monoclinic K2AgF4: calculated and measured properties

Curie-Weiss temperature
- calculated, r2SCAN meta-GGA: 4.1 K
- lab: 1 K (β, Na2CuF4 type)